First-principles data

zinc-blende SiGe in F-43m, (110) surface, 7.8 Å film, hydrogen-capped by r2SCAN → film thickness t between the outermost non-hydrogen atom centers 5.828 Å, minimum pair distance r_min (H atoms omitted) 2.383 Å